With MS-PBEl, we obtain for hexagonal close-packed Ru (+2% strain along the [1-100] axis, no transverse cell relaxation) a DOS near E_F (about ±0.2 eV) of 0.781 states/eV per atom, an average band velocity magnitude at E_F of 6.567 10⁵ m/s, an energy difference ΔE with respect to the unstrained lattice of 9.734 meV/atom and an applied uniaxial stress (σ > 0 for tension) of 11.74 GPa. Calculations on CaLu2Ru [P4/mmm, #123] (in the unit cell of CaY2Ru) with DFT-HSE06 yield a DOS near E_F (about ±0.2 eV) of 0.434 states/eV per atom. With HSE03, we obtain for HfMoB2 [Amm2, #38] a DOS near E_F (about ±0.2 eV) of 0.104 states/eV per atom. With DFT-HSE06, we obtain for TaV5C3 [R3, #146] a DOS near E_F (about ±0.2 eV) of 0.324 states/eV per atom. With DFT-HSE06, we obtain for Fe2CoPtNi2 [P4mm, #99] ((110) in-plane biaxial strain of -2.4%, no out-of-plane cell relaxation) (remark: doubtful: it relaxed to a cell whose proportions differ from the given one's by over 8%) a DOS near E_F (about ±0.2 eV) of 0.300 states/eV per atom, a DOS spin polarization near E_F of -30.33 %, a largest atomic spin magnetic moment of 3.415 μB and an average of the two in-plane principal stresses (tension taken as positive) of -7.326 GPa. Calculations on BaIr2Cu [R3m, #160] (-1.2% isotropic strain within the (0001) plane) with DFT-PBEsol yield a DOS near E_F (about ±0.2 eV) of 1.006 states/eV per atom, an average band velocity magnitude at E_F of 2.638 10⁵ m/s, an energy difference ΔE with respect to the unstrained lattice of 7.743 meV/atom and an average of the two in-plane principal stresses (tension taken as positive) of -4.740 GPa. With DFT-PBEsol, we obtain for LaTa2Ge2 [I4/mmm, #139] a DOS near E_F (about ±0.2 eV) of 0.333 states/eV per atom, a modulus of rigidity (Hill average) of 45.65 GPa, an aggregate Young's modulus Y (VRH) of 122.7 GPa, a C11 of 161.4 GPa, a C12 of 154.6 GPa and a C13 of 80.06 GPa. Calculations on V2GeSi3 [Amm2, #38] (in the unit cell of W2GeSi3) with DFT-PBEsol yield a DOS near E_F (about ±0.2 eV) of 0.448 states/eV per atom, an isotropically averaged Drude plasma energy of 4.574 eV and a (ρλ)_avg over directions of 12.23 10⁻¹⁶ Ω m².